First-principles data

r2SCAN run on Ti3CS [P63mc] finished: atomic volume = 13.7 Å3/atom
r2SCAN run on TbMn2Ge2 [I4/mmm] finished: atomic volume = 18.1 Å3/atom